{"formula": "Rb2MgH4", "sg": "Pnma", "xc": "DFT (r2SCAN)", "average Bader volume per Rb atom [Å³]": 30.0, "average Bader volume per Mg atom [Å³]": 7.1, "average Bader volume per H atom [Å³]": 19.0}
{"formula": "ordered Cd0.25Zn0.75Te", "sg": "P-43m", "xc": "r2SCAN+rVV10", "asymmetry parameter η of the Te EFG tensor": 0.00}
{"formula": "C14H12O8S4", "sg": "P-1", "xc": "r2SCAN+rVV10", "density of states effective mass for electrons [mₑ]": 4.8, "CB effective density of states at 300 K [cm^-3]": 2.6e+20, "energy offset of the second conduction band from the first [eV]": 0.37, "m_h* [mₑ]": 2.8, "effective hole mass for density of states calculations [mₑ]": 3.3, "VB effective density of states at 300 K [cm^-3]": 1.5e+20}
{"formula": "Al2AuPdTi2", "sg": "P-6m2", "xc": "DFT (r2SCAN)", "average Bader volume per Ti atom [Å³]": 11.2, "average Bader volume per Pd atom [Å³]": 26.0, "average Bader volume per Au atom [Å³]": 29.2, "average Bader volume per Al atom [Å³]": 9.0}
{"formula": "Mg3PdZn8", "sg": "R3m", "xc": "DFT (r2SCAN)", "formation energy from the elements [eV/atom]": -0.22}
{"formula": "Co2NbV", "sg": "P4/mmm", "xc": "DFT (r2SCAN)", "average Bader volume per Nb atom [Å³]": 14.3, "average Bader volume per V atom [Å³]": 10.5, "average Bader volume per Co atom [Å³]": 14.3}
{"formula": "TiICl3", "sg": "P21/m", "xc": "r2SCAN + spin-orbit coupling", "spin splitting of the valence band [meV]": 0.00, "spin-splitting parameter α of the valence band [eV Å]": 0.00, "spin splitting of the conduction band [meV]": 0.00, "linear spin-splitting coefficient of the conduction band [eV Å]": 0.00}
{"formula": "EuHg", "sg": "Pm-3m", "xc": "DFT (r2SCAN)", "largest local spin moment inside an integration sphere [μ_B]": 6.94}
{"formula": "C5H6O7U", "sg": "P2_1", "xc": "r2SCAN+rVV10", "formation energy from the elements [eV/atom]": -1.19}
{"formula": "F6Fr2W", "sg": "I4/mmm", "xc": "r2SCAN+U", "μ_0M_s [T]": 0.11}
{"formula": "Bi2CaPbRb2", "sg": "Ibam", "xc": "r2SCAN+rVV10", "formation energy from the elements [eV/atom]": -0.60}
{"formula": "Sc3Co2Ga4", "sg": "C2/m", "xc": "DFT (r2SCAN)", "elastic modulus c11 [GPa]": 145, "elastic modulus c12 [GPa]": 78.5, "elastic modulus c13 [GPa]": 45.1, "elastic modulus c22 [GPa]": 193, "elastic modulus c23 [GPa]": 42.4, "elastic modulus c33 [GPa]": 181}
{"formula": "Sr4Ta2O9", "sg": "P21/c", "experiment": "Sr4Ta2O9 (cubic): band gap = 4.81 eV (powder)", "xc": "hybrid DFT (HSE06)", "computed E_g [eV]": 5.30}
{"formula": "BaTaS3", "sg": "Pm-3m", "xc": "DFT (r2SCAN)", "total DOS at the Fermi energy calculated with SOC [per eV per atom]": 0.25}
{"formula": "Ir2SeTe3Y6", "sg": "C2/m", "xc": "r2SCAN+rVV10", "mean imaginary dielectric constant ε₂ due to interband transitions at wavelengths of 800 to 2500 nm": 18}
{"formula": "IrTe12V5", "sg": "Cm", "xc": "r2SCAN+rVV10", "Te 5p PDOS per atom integrated over occupied states": 4.3, "Te 5p-band center vs. E_F (occupied states) [eV]": -2.86}
{"formula": "HfZr3Au2", "sg": "P4mm", "xc": "DFT (r2SCAN)", "450 nm reflectance [%]": 57, "550 nm reflectance [%]": 54, "633 nm reflectance [%]": 57, "650 nm reflectance [%]": 56}
{"formula": "AsClRb4", "sg": "I4_1/amd", "xc": "r2SCAN+rVV10 shifted to the HSE06 gap", "n_⊥c (λ = 589 nm)": 2.46, "refractive index n_c at 589 nm": 2.05}
{"formula": "CoIn3Si2Y3", "sg": "P-62m", "xc": "DFT (r2SCAN)", "volume [Å³/atom]": 21.1}
{"formula": "BiCr2O8Y", "sg": "F222", "xc": "r2SCAN+U shifted to the HSE06 gap", "computed absorption edge offset above E_g [eV]": 0.04, "direct-transition absorption onset at α = 10 × 10⁴ cm⁻¹ [eV]": 1.74, "589 nm absorption coefficient due to k-conserving transitions [per μm]": 22, "maximum theoretical PV efficiency for a 0.5-micrometer-thick absorber (direct absorption only) [%]": 27.7}
{"formula": "olivine cobalt(III) phosphate", "xc": "GW (G₀W₀@r2SCAN)", "computed smallest valence-to-conduction band separation at the same k-point [eV]": 2.01, "bandgap calculated with spin–orbit coupling (SOC) [eV]": 1.97, "QP renormalization factor Z_VBM": 0.60, "quasiparticle weight at the conduction band minimum": 0.58}
{"formula": "AgGaIn2Sn", "sg": "P4/nmm", "xc": "DFT (r2SCAN)", "mean Bader charge on silver atoms [e]": -0.26, "mean Bader charge on indium atoms [e]": 0.18, "mean Bader charge on gallium atoms [e]": -0.02, "mean Bader charge on tin atoms [e]": -0.08}
{"formula": "NbO6PuRb", "sg": "C2", "xc": "r2SCAN+U", "formation energy from the elements [eV/atom]": -2.69}
{"formula": "CaCuAs2O7", "sg": "P21/c", "xc": "r2SCAN+U", "average Bader volume per Ca atom [Å³]": 11.9, "average Bader volume per Cu atom [Å³]": 10.8, "average Bader volume per As atom [Å³]": 7.7, "average Bader volume per O atom [Å³]": 14.7}